DFT results

* trigonal Sr3STe2 (P-3m1): GGA-PBEsol hole mass (harmonic mean over directions) 0.376 m_e